Computed values

Compound  Symmetry  Case  Theory  Remark  Result
orthorhombic Bi₂S₃(100)/tetragonal BaSrTi₂O₆(100) [perovskite (110)] heterointerface  -  -  r2SCAN+rVV10 with HSE06 band edges  -  conduction band offset (Bi₂S₃ relative to BaSrTi₂O₆) -0.65 eV
AsAuTe₄  C2/m, No. 12  -  r2SCAN+rVV10  -  stiffness matrix element C46 -1.0 GPa
CsEu2F7  C2/m  -  r²SCAN  -  formation enthalpy -3.78 eV atom⁻¹
GeN₃P  P2₁, No. 4  -  r²SCAN  -  single-axis rms displacement u_rms (Ge, 298 K) 0.056 Å; single-axis rms displacement u_rms (P, 298 K) 0.053 Å; single-axis rms displacement u_rms (N, 298 K) 0.071 Å
Ca₄Ga₂Sr  P2₁/m, No. 11  -  r²SCAN  -  electric field gradient Vzz at Sr 3.43 ×10²¹ V/m²; EFG asymmetry (Sr) 0.73; magnitude of the Sr quadrupole coupling constant 25.3 MHz; highest Sr NQR frequency 4.03 MHz
RbAg5Cl8  P-1  -  r2SCAN+rVV10 shifted to the HSE06 gap  -  linear absorption coefficient (direct transitions, 589 nm) 14 per μm
rubidium tetrachloroaurate (RbAuCl₄)  C2/c, No. 15  -  r2SCAN with spin–orbit coupling  The holes are so heavy that they may hop rather than move in bands, which the calculation assumes  thermoelectric power of the undoped crystal at 900 K -49 uV/K
SiSeS  Cmmm  -  r2SCAN+rVV10 and r2SCAN  -  polaron-renormalized hole effective mass 1.8 m_0
glassy W–Y (53 at.% W and 47 at.% Y)  -  -  r²SCAN  a learned potential made the glass; the density missed its lab check  E 60.785 GPa
Au₆Rb₄S₅  P6̄2c, No. 190  gold-197 Mössbauer spectra  r2SCAN+rVV10  -  quadrupole splitting ΔEQ of Au -5.46 mm/s; electric field gradient Vzz at Au -51.1 ×10²¹ V/m²; EFG asymmetry (Au) 0.21
P-43m Cu3TaSe4(110) on Fd-3m La2Zr2O7(110)  -  -  r2SCAN+rVV10  -  W_sep 0.61 J/m2; interfacial dipole energy 2.66 eV
LaAuO  P4/nmm  F on O's site, in the growth that favours it most  r2SCAN with HSE06 band edges  further charges may be stable; The perfect crystal gains by a distortion that a defect or a carrier set off in another calculation, so it is probably unstable at 0 K, and these numbers are for the undistorted form; Its formation energy is below zero at every Fermi level, so either the crystal takes up this defect in bulk, or a competing phase that would limit it isn't listed  formation energy in the +1 charge state with the Fermi level at the valence band maximum -0.58 eV; formation energy in the 0 charge state with the Fermi level at the valence band maximum -0.21 eV
ordered Hg₀.₈Zn₀.₂Te  R3m, No. 160  -  r2SCAN with spin–orbit coupling  The undoped crystal's own electrons and holes change the coefficient by 10 μV/K or more up to 10¹⁹ per cm³ at 300 K, up to 10¹⁹ at 600 K and up to 10²⁰ at 900 K, and the second set's often at heavier doping and lower temperature too. Those values, of which some even have their sign reversed, hang on the overlap, and on giving electrons and holes the same relaxation time. r2SCAN can close a real gap  thermopower S (undoped, c direction, 300 K) -97 uV/K; thermopower S (undoped, c direction, 600 K) -107 uV/K; thermopower S (undoped, c direction, 900 K) -95 uV/K
ZnSc2O4  Fd-3m  Cl on O's site, in the growth that favours it most  r2SCAN with HSE06 band edges  further charges may be stable  E_form (EF at midgap) 0.54 eV
InGaZnO glass (atomic ratio In:Ga:Zn:O = 14.3:14.3:14.3:57.1)  -  substitutional copper on the indium site, mean over sites  r²SCAN  the same calculation in HSE06 failed its lab check; a learned potential made the glass  acceptor ionization energy (0/-) 0.81 eV; (-/2-) charge transition level above the VBM 2.54 eV
BaNi₂S₄  P2₁/m, No. 11  mobile holes (h⁺)  HSE06 with spin–orbit coupling  -  Seebeck coefficient S at T = 900 K and doping concentration 1e+18 cm⁻³ 761 uV/K; Seebeck coefficient S at T = 900 K and doping concentration 1e+19 cm⁻³ 562 uV/K; Seebeck coefficient S at T = 900 K and doping concentration 1e+20 cm⁻³ 365 uV/K; Seebeck coefficient S at T = 900 K and doping concentration 1e+21 cm⁻³ 177 uV/K
Ca₇FNbO₁₇Si₄  Pc, No. 7  oxygen-site vacancy, site 2a at 0.64 0.27 0.18  DD-RSH-CAM  further charges may be stable  donor ionization energy (+/0) 2.36 eV
IrO₆TeZn  P3̄1c, No. 163  iridium-193 Mössbauer spectra  r²SCAN  -  quadrupole splitting ΔEQ of Ir -3.94 mm/s; electric field gradient Vzz at Ir -24.4 ×10²¹ V/m²; EFG asymmetry (Ir) 0.54
anatase titanium dioxide  -  substitutional chlorine on the oxygen site, in the growth that favours it most  r2SCAN with HSE06 band edges  further charges may be stable  E_form (EF at midgap) 0.07 eV
CdSn₀.₂₅Si₀.₇₅As₂  I4̄2d, No. 122  randomly mixed alloy  HSE  -  theoretical band-gap energy (incl. SOC) 1.06 eV
InTi₈  I4/mmm, No. 139  -  r²SCAN  -  electron population outside the atomic regions per formula unit 0.25
nickel hydrogencyanamide (NiC₂N₄H₂)  Pnnm, No. 58  -  r²SCAN  -  TC 40 K; spin wave stiffness parameter Dsw 41 meV Å²; magnetic exchange stiffness (Aex) 0.37 pJ/m
beta-TaON  P21/c  C on N's site, in the growth that favours it most  r2SCAN with HSE06 band edges  -  formation energy in the +2 charge state with the Fermi level at the valence band maximum -0.50 eV
Na4Np3TcN8  R-3m  -  r²SCAN  -  energy above the hull (EAH) 76 meV/atom
VPdSi  Pnma  -  r2SCAN with spin–orbit coupling  -  V orbital moment for magnetization along the b axis -0.005 Bohr magnetons; Pd orbital moment for magnetization along the b axis 0.003 Bohr magnetons; V orbital magnetic moment (spin quantization axis along c) -0.007 Bohr magnetons; Pd orbital magnetic moment (spin quantization axis along c) 0.001 Bohr magnetons
Br₈Ca₂KPu  P2/m, No. 10  -  HSE  -  theoretical energy gap 3.38 eV
niobium triiodide (NbI₃)  C2/c, No. 15  -  r2SCAN+rVV10  -  stiffness matrix element C11 24.3 GPa; stiffness matrix element C12 6.3 GPa; stiffness matrix element C13 6.5 GPa; stiffness matrix element C22 24.3 GPa; stiffness matrix element C23 6.2 GPa; stiffness matrix element C33 40.9 GPa
AuCa₃Sr  Pm3̄m, No. 221  -  r²SCAN  -  EFG asymmetry (Ca) 0.00
O₈Sr₃Ta₂  C2/c, No. 15  -  r²SCAN  -  electron polaron effective mass 9.7 m_0
LaAuTe2  P-421m  -  r2SCAN+rVV10  -  magnitude of the Au quadrupole coupling constant 103 MHz; highest Au NQR frequency 51.3 MHz
C₁₁H₁₀AuCl₄N  P1̄, No. 2  -  r2SCAN+rVV10  -  electric field gradient Vzz at Au 2.87 ×10²¹ V/m²; EFG asymmetry (Au) 0.94
O₈V₂W  Cm, No. 8  vanadium-on-tungsten antisite, in the growth that favours it most  r2SCAN with HSE06 band edges  -  E_form (EF at midgap) 1.31 eV